Simulation summary

| Crystal | Symmetry | Case | Method | Remark | Result |
|---|---|---|---|---|---|
| amorphous InGaZnO4 (cooled at 270 K/ps) | - | In atom (bonded to 5 O; 3.22 Å from the defect) at an O vacancy holding one H (charge -1; as H on metal; the missing O was bonded to 2 In and 1 Ga; nearest metals Zn at 1.5 Å, In at 1.9 Å, Zn at 2.1 Å, Zn at 2.6 Å and Ga at 3.0 Å) | r2SCAN | such values missed their lab check, which had only other elements; a learned potential made the glass; metals trap two of the electrons, and in HSE06 such forms are almost never as stable as charge +1; includes a lasting rearrangement of the glass | ¹¹⁵In C_Q 174 MHz; EFG asymmetry parameter η 0.45 |
| gas-phase reaction e + TeF5 → TeF4 + F⁺ + 2e | - | - | B2GP-PLYP-D3(BJ)//ωB97X-D3(BJ) | not checked against measurements | thermochemical reaction threshold ΔE(0 K) 18.99 eV |
| cleavage of the Si–O bond in the Zr silicate model cluster Si(OH)3-OZr(OH)3 by aqueous HF | - | plus 3 explicit H2O, etchant conc. 1 M, proceeding associatively on a path other than the lowest found | PBE0-D3(BJ)/SMD//B3LYP-D4 | this method missed its lab check; the metal has fewer neighbors than in many solids, so may react far more easily than its film; the metal may hold too few waters; forms with a further bridge, which can be much lower, were left out | ΔG‡(25 °C, largest rise from reactants or any earlier minimum) 66.7 kJ/mol |
| alpha-quartz GeO2 | - | Al atom occupying a Ge lattice site, charge -1, atom: O with 1 Ge at 1.71 Å and 1 Al at 1.75 Å, 1.8 Å from the defect | r2SCAN | - | ground-state partial charge on oxygen from Bader analysis -1.40 e; O Bader charge variation ΔQ with respect to the perfect lattice -0.14 e |
| amorphous Al2O3 with 7.2 OH per 100 Å² of surface | - | reaction [C3H7O]* + MoO2Cl2 → Cl* + [C3H7O]MoO2Cl at a full inhibitor layer of isopropanol (bound by iPrOH + OH* → C3H7O* + H2O; 3.6 per nm²), less one molecule per cell,, at a gas pressure of 10 Pa, in a 1.11 nm² simulation cell | transition-state theory on HSE06-D3(BJ)//r2SCAN+rVV10 | not checked against measurements; an unconfirmed saddle; one patch of a glass that a learned potential made; the slab has a lower form; with estimated vibrations | Arrhenius activation energy referenced to the adsorbed state at 400 °C 0.96 eV; log10 k_fwd (k_fwd in s⁻¹, adsorbed reactant) at 400 °C 6.0; log kb (base 10, backward reaction, s⁻¹) at 400 °C 9.0; base-10 logarithm of the reactive sticking coefficient, 400 °C -2.1 |
| gas-phase formation of Ir(C2H5)(acac)I(CO)2 from Ir(acac)(CO)2 and CH3CH2I via oxidative addition | - | acac: acetylacetonate | transition-state theory with Eckart tunneling on ωB97M-V//ωB97X-D3(BJ) | this method missed its lab check on rates; may be far slower at low pressure; backside and radical paths weren't searched | log₁₀ of the second-order rate constant (cm³ molecule⁻¹ s⁻¹) in the infinite-pressure limit at 100 °C -39.3; log₁₀ of the second-order rate constant (cm³ molecule⁻¹ s⁻¹) in the infinite-pressure limit at 200 °C -34.2; log₁₀ of the second-order rate constant (cm³ molecule⁻¹ s⁻¹) in the infinite-pressure limit at 300 °C -30.8; log₁₀ of the second-order rate constant (cm³ molecule⁻¹ s⁻¹) in the infinite-pressure limit at 400 °C -28.4 |
| near-interface Si dangling bond backed by three O, SiO2 on Si0.5Ge0.5(001) strained to Si | - | 3.6 Å into the amorphous SiO2 from interface 2, total charge 0, reaction: Si• + HCl → Si-Cl + H | LC-ωPBE | one path at one site in one model; an end point may not be fully relaxed; not checked against measurements | energy of the reaction-path starting point relative to the neutral dangling bond and HCl at infinite separation 0.14 eV; transition-state energy, ETS, with the bare neutral dangling bond and HCl in the gas phase as the energy zero 0.80 eV; final-state energy on the reaction path, measured from the unreacted neutral dangling bond and isolated HCl -0.29 eV; reaction energy ΔEr with non-interacting reactants and non-interacting products -0.37 eV |
| pre-reaction complex of the gas-phase reaction SiCl(CH3)3 + Si(OOH)(OSiH3)3 → Si(CH3)3(OOSi(OSiH3)3) + HCl | - | singlet; second reactant: a molecular model of a hydroperoxide; surface modeled: silica | ωB97X-D3(BJ) | - | entropy difference ΔS vs. free reactants (298 K, 1 bar) -179.7 J/(mol K); q_Hirshfeld (first reactant fragment) 0.08 e |
| [SbF(OH)3]- in aqueous media | - | sawhorse structure, 2S + 1 = 1 | B3LYP-D4/C-PCM with no outer waters | - | max. harmonic vib. freq. 3770 1/cm |
| the gas-phase reaction PH2(NiPr2) → PH + HNiPr2 | - | - | CCSD(T)//PBE0-D3(BJ) | not checked against measurements; the products need a change of spin | ΔH‡ (298 K), one step 210.3 kJ/mol |
| the Σ9 (5 5 11)/(1 1 13)[1-10] asymmetric tilt grain boundary in fcc Rh | - | - | r2SCAN | not checked against measurements; may depend on the cell's size | W_sep (work of separation) 4.22 J/m^2 |
| H_i in a-In-Zn-O (In:Zn = 1:3) | - | structure 7, 153 atoms per cell, EF = EC, μ = ½E(H2) | HSE06 (relaxed in HSE06) | a learned potential made the glass; the activation energy is too high, to judge by measurements; the highest saddle's energy is only estimated | E_form,min + E_mig (long-range), charge +1 -0.02 eV |
| amorphous SiO2 with 4.1 OH per 100 Å² of surface | - | reaction [CHO2]* + HfCl4 → Cl* + [CHO2]HfCl3 at a full inhibitor layer of HCOOH (bound by HCOOH + OH* → CHO2* + H2O; 4.1 per nm²), less one molecule per cell,, lateral cell area: 1.45 nm² | HSE06-D3(BJ)//r2SCAN+rVV10 | not checked against measurements; one patch of a glass that a learned potential made; the slab has a lower form | E(adsorbed products) − E(separated reactants) -0.90 eV; overall energy change of reaction from isolated reactants to isolated products 0.20 eV |
| free-standing (010) slab of monoclinic (P21/c) Hf0.5Zr0.5O2 with 6 cation layers | - | hafnium planes alternating with zirconium planes, each surface having 1 oxygen atom(s) per 27 Å² cell replaced with 2 fluorine atoms apiece | r2SCAN+rVV10 | not checked against measurements; the k-mesh can miss a band edge | electron affinity Eea of the termination with the higher vacuum energy, using the bulk conduction band edge 4.01 eV; EA (bulk band edge, lower-vacuum-level surface) 3.74 eV |
| gas-phase reaction Hhfac → hfac + H | - | Hhfac: hexafluoroacetylacetone (enol), hfac: hexafluoroacetylacetonate | ωB97M-V//PBE0-D3(BJ) in PySCF | not checked against measurements | enthalpy of reaction at 298 K 415.1 kJ/mol |
| adsorbate-free Cu(111) | - | surface Cu atom (bonded to 9 Cu, and to N of the adsorbate; 0.2 Å above the adsorbate-free surface's top heavy atom) beside intact adsorbed MeNH2, adsorbed at a surface density of 1.14 × 10¹⁴ per cm² | RPBE ΔSCF on r2SCAN+rVV10 geometries | its lab check passed, but had no case like this | binding energy of the Cu 2p3/2 photoemission line (zero at the Fermi level, calibrated using one measured line) 932.52 eV; XPS chemical shift of Cu 2p3/2 from the substrate component -0.29 eV |
| (2×1)-reconstructed Si(100) surface with each dimer atom capped by a single H | - | band of the symmetric Hf-Cl stretch of Cl bonded to Hf (one mode per cell) at the reacting site after the step Si-H* + HfCl4 → Si-HfCl3* + HCl, lateral cell size 1.2 nm² | r2SCAN+rVV10 | the product may have lower forms | ν̃_harm 380 1/cm |
| atomic Cl adsorbed on Ni/Si-terminated NiSi(111) precovered with 3.5 Cl per nm² | - | simulation cell of 1.16 nm² in the surface plane | rev-vdW-DF2 | this method missed its lab check on clean surfaces | energy of adsorption (negative = exothermic) -3.32 eV; ΔΔE_ads vs. clean surface (positive = weaker binding) 0.51 eV |
| reaction CF3COF⁺(g) → CF3⁺(g) + FCO(g) | - | parent molecule: trifluoroacetyl fluoride | ωB97M-V//ωB97X-D3(BJ) | not checked against measurements | fragmentation energy at 0 K 0.62 eV |
| Cl-loss channel forming LaCl2(NH3)⁻ in DEA to gaseous LaCl3(NH3) | - | - | ωB97M-V//ωB97X-D3(BJ) | not checked against measurements | thermochemical reaction threshold ΔE(0 K) 4.79 eV |
| hexagonal La2O3 | - | O monovacancy, charge +1, spin 1/2, on the O site with 6 La at a mean 2.73 Å, about D3d symmetry, nucleus: La with 7 O at 2.35 to 2.75 Å, 3.82 Å from the atom with the most spin, mean of 6 alike | HSE06 | - | Voronoi atomic spin population ρ 0.001 electrons |
| D022 Al3Nb | - | tetragonal D0_22-ordered, space group I4/mmm (No. 139) | r2SCAN | not checked against measurements | λe-ph 0.0809; λtr (∥ a) 0.0772; λtr along the c axis 0.0923; logarithmic mean phonon energy, ω_log 31.9 meV |
| OH- and NH-terminated β-Si3N4(0001) (6.0 OH/nm², 6.0 NH/nm²) | - | reaction O-H* + SiMe2(NMe2)2 → O-SiMe2(NMe2)* + HNMe2 (SiMe2(NMe2)2 = bis(dimethylamino)dimethylsilane), at a gas pressure of 10 Pa, in a 1.50 nm² simulation cell | transition-state theory on rev-vdW-DF2//r2SCAN+rVV10 | this method missed its lab check on sticking probabilities; a lower path may exist; the slab has a lower form | log10 of the net rate per site in s⁻¹ at 150 °C, for this reaction in the absence of competing ones -3.2; log10 of the net rate per site in s⁻¹ at 250 °C, for this reaction in the absence of competing ones -3.1; log10 of the net rate per site in s⁻¹ at 350 °C, for this reaction in the absence of competing ones -3.1; log10 of the net rate per site in s⁻¹ at 450 °C, for this reaction in the absence of competing ones -3.0 |
| cubic Al | Fm-3m, cubic | migration of the B interstitial, in 1 bar B2H6 + 1 bar H2, dilute limit assumed, compound phases excluded | r2SCAN + harmonic transition-state theory | this method missed its lab check on diffusivities | log₁₀ of the permeability Φ (atoms m⁻¹ s⁻¹) at 100 °C -5.5; log₁₀ of the permeability Φ (atoms m⁻¹ s⁻¹) at 400 °C 9.6 |
| a-HfSiO4 | - | one Ar atom, single-cell bottleneck in a ring containing 2 hafnium, 6 silicon and 8 oxygen atoms, center-to-nearest-atom distance 1.48 Å in the pristine glass, closest approach 2.48 Å between Ar and O | r2SCAN+rVV10 | not checked against measurements; a learned potential made the glass; bonds of the glass change | percolation barrier for permeation through the glass, measured from the free gas 1.35 eV; diffusion activation energy ED (maximum along the most favourable pathway through the glass, measured from the most stable site) 1.67 eV; ZPVE contribution to the permeation energy barrier 0.03 eV |
| monoclinic HfO2 | P21/c | Ru on Hf's site, charge -1, spin 1/2, about C1 symmetry, nucleus: Hf with 7 O at 2.04 to 2.24 Å, 3.15 Å from the atom with the most spin | PBEsol on HSE06 geometries | hardly checked against measurements for such a metal; the isotropic part lacks core polarization | isotropic hyperfine coupling constant of ¹⁷⁷Hf 21.8 MHz; axial hyperfine constant b of hafnium-177 with A∥ = a + 2b 0.75 MHz |
| amorphous In-Zn oxide (In:Zn = 2:1) | - | In atom (neighbours O at 2.07, 2.07, 2.20, 2.23, 2.35 and 2.38 Å; nearest metal Zn at 3.21 Å; 2.74 Å from the defect) at interstitial H (charge +1; as a hydroxyl; nearest metals In at 2.6 Å, Zn at 2.6 Å, In at 2.7 Å, In at 3.1 Å and In at 3.2 Å) | LAK ΔSCF on r2SCAN geometries | not checked against measurements; a learned potential made the glass; includes a lasting rearrangement of the glass; without the cell's charged background, about 0.2 eV higher per unit of positive charge | core-electron binding energy shift ΔCEBE of In 3d from the In mean in the defect-free film -0.04 eV |
| bare monoclinic ZrO2(-111) | - | etch step *ZrCl + *O + HCl(g) → *ZrCl-Cl + *O-H (HCl splitting its H-Cl bond; once the site has reacted with 1 HCl), 1.33 nm² cell | ωB97M-V//r2SCAN+rVV10 | not checked against measurements | energy of reaction, separated reactants to product -0.87 eV |
| clean anatase TiO2(101) surface | - | ordered monolayer of the thiol C10H5F17S (R-SH → RS* + H*, R = 1H,1H,2H,2H-perfluorodecyl, H* on a surface anion), molecular coverage 2.58 nm⁻², 1 per periodic cell | optB88-vdW on rev-vdW-DF2 geometries | not checked against measurements; protons moved, so the layer isn't quite the equation's product | ΔE_rxn per molecule (vs uncoated surface + gas, negative if favourable) -2.07 eV |
| Ruddlesden-Popper Sr4Hf3O10 | - | stress-free, space group P21/c, the ideal Ruddlesden-Popper cell's axes a ≤ b, single domain at 0 K and fixed strain | LDA | not checked against measurements; the Ruddlesden-Popper cell can't hold tilts that may lower it | differential permittivity along b averaged over fields from −1 to +1 MV/cm 27.1; ΔPb from 0 to 1 MV/cm (E ∥ b) 2.31 μC/cm²; energy storage density at 1 MV/cm along b 1.16 J/cm³ |
| bare Ru(0001) | - | reaction [C4H9S]* + MoO2Cl2 → Cl* + [C4H9S]MoO2Cl* at a full inhibitor layer of butanethiol (bound by BuSH → C4H9S* + ½ H2; 5.7 per nm²), 1.57 nm² cell, gas at 10 Pa | transition-state theory on optB88-vdW//r2SCAN+rVV10 | not checked against measurements; from a constrained structure, not a true saddle; the top may be a constrained point on the way into the layer; with estimated vibrations | log10 k_fwd (k_fwd in s⁻¹, adsorbed reactant) at 400 °C -8.2 |
| gas-phase reaction Al(N(CH3)2)2Cl → AlH(N(CH3)2)Cl + CH3NCH2 | - | - | ωB97M(2)//PBE0-D3(BJ) | not checked against measurements | enthalpy of reaction at 298 K 165.1 kJ/mol |